Simulation summary

Formula  Symmetry  System  Method  Remark  Result
zinc-blende indium phosphide  F-43m, no. 216  complex of Be substituting for In and N substituting for P, charge +2, Cs symmetry, local vibrational mode: the 7th highest of 9 found about its light atoms, in a phonon gap  DFT-r2SCAN  -  fractional contribution of a nearby indium atom to the kinetic energy of the mode (lesser of 2 such contributions) 0.03
4H-SiC  P63mc  Sc on Si's site next to interstitial F, 4H polytype, charge -2, Cs symmetry, local vibrational mode: the 3rd highest of 4, mostly of atoms other than the defect's F, in a phonon gap  DFT-r2SCAN  -  mode KE fraction on one C at 2.24 Å from defect F (higher of 2 values) 0.32; lower of the kinetic energy distribution (KED) fractions for the 2 carbon atoms 2.24 Å from the defect's fluorine 0.25; fractional contribution to the mode kinetic energy from a C atom in the neighbourhood of the defect 0.07; kinetic energy fraction of the mode localized on a Sc neighbor at 2.20 Å from the defect F 0.05; mode KE fraction on one Si at 1.90 Å from defect F (higher of 2 values) 0.04; lower of the kinetic energy distribution (KED) fractions for the 2 silicon atoms 1.90 Å from the defect's fluorine 0.03
o-hafnium oxide  Pca21, no. 29  complex of C substituting for O and Si substituting for Hf, charge +4, at a 4-fold site of O, C1 symmetry, local vibrational mode: the highest of 5, mainly a stretch of O-C  DFT-r2SCAN  -  proportion of the vibrational mode's kinetic energy localised on the carbon of the defect 0.65; mode kinetic energy fraction on O at 1.28 Å from the defect C atom (higher value of 2 such neighbors) 0.30; kinetic energy distribution (KED) fraction for the more weakly contributing of 2 O atoms located 1.28 Å from the defect C 0.03; proportion of the vibrational mode's kinetic energy localised on the silicon of the defect 0.02
A-type lanthanum oxide  -  complex of N substituting for O and Si substituting for La, charge +2, at a 4-fold site of O, C1 symmetry, local vibrational mode: the 2nd highest of 5, shared by the defect's N and Si  DFT-r2SCAN  -  proportion of the vibrational mode's kinetic energy localised on the nitrogen of the defect 0.44; proportion of the vibrational mode's kinetic energy localised on the silicon of the defect 0.29; mode kinetic energy fraction on O at 1.66 Å from the defect's Si 0.11; mode kinetic energy fraction on O at 1.53 Å from the defect's N 0.09; mode kinetic energy fraction on O at 1.65 Å from the defect's Si 0.04; mode kinetic energy fraction on O at 1.68 Å from the defect's Si 0.02
alpha-gallium nitride  -  complex of B substituting for Ga and an interstitial Li atom, charge +1, Cs symmetry, local vibrational mode: the 7th highest of 9, in a phonon gap  DFT-r2SCAN  -  proportion of the vibrational mode's kinetic energy localised on the boron of the defect 0.30; mode kinetic energy fraction on N at 1.79 Å from the defect's B 0.18; mode kinetic energy fraction on N at 1.69 Å from the defect's B 0.11; mode kinetic energy fraction on N at 1.67 Å from the defect's B 0.10; mode kinetic energy fraction on N at 1.58 Å from the defect's B 0.09; proportion of the vibrational mode's kinetic energy localised on the lithium of the defect 0.03
ZB gallium arsenide  -  complex of C substituting for As and Te substituting for As, charge 0, Cs symmetry, local vibrational mode: the 2nd highest of 3  DFT-r2SCAN  -  proportion of the vibrational mode's kinetic energy localised on the carbon of the defect 0.94; mode KE fraction on one Ga at 2.06 Å from defect C (higher of 2 values) 0.03; lower of the kinetic energy distribution (KED) fractions for the 2 gallium atoms 2.06 Å from the defect's carbon 0.03; angle between ⟨110⟩ and the displacement of the defect C atom 1 deg
bixbyite yttrium oxide  -  complex of an interstitial H atom and an O self-interstitial, charge -1, C1 symmetry, local vibrational mode: the 2nd highest of 5, a bend or wag of H across its bond to O  DFT-r2SCAN  -  proportion of the vibrational mode's kinetic energy localised on the hydrogen of the defect 0.99; angle between ⟨110⟩ and the displacement of the defect H atom 7 deg
monoclinic ZrO2  P21/c  Si on Zr's site next to Sr on Zr's site, charge -2, C1 symmetry, local vibrational mode: the 3rd highest of 3, mainly a stretch of O-Si  DFT-r2SCAN  the structure may be metastable in r2SCAN  mode kinetic energy fraction on O at 1.66 Å from the defect's Si 0.64; proportion of the vibrational mode's kinetic energy localised on the silicon of the defect 0.18; mode kinetic energy fraction on O at 1.63 Å from the defect's Si 0.06; mode kinetic energy fraction on O at 1.67 Å from the defect's Si 0.06
molybdenite (molybdenum disulfide)  P63/mmc, no. 194  complex of Cl substituting for S and an interstitial H atom, 2H polytype, at the measured lattice, charge -1, Cs symmetry, local vibrational mode: the highest of 4, mainly a stretch of Mo-H  DFT-r2SCAN  -  proportion of the vibrational mode's kinetic energy localised on the hydrogen of the defect 0.99; tilt of the defect H atom's oscillation direction away from the c-axis 71 deg
bixbyite indium oxide  Ia-3, no. 206  complex of Al substituting for In and N substituting for O, charge 0, C1 symmetry, local vibrational mode: the highest of 3  DFT-r2SCAN  may lie within the host's longitudinal optical band  proportion of the vibrational mode's kinetic energy localised on the nitrogen of the defect 0.54; mode kinetic energy fraction on O at 2.01 Å from the defect's Al 0.19; mode kinetic energy fraction on O at 1.97 Å from the defect's Al 0.07; mode kinetic energy fraction on O at 1.95 Å from the defect's Al 0.02; proportion of the vibrational mode's kinetic energy localised on the aluminum of the defect 0.02; angle between ⟨110⟩ and the displacement of the defect N atom 22 deg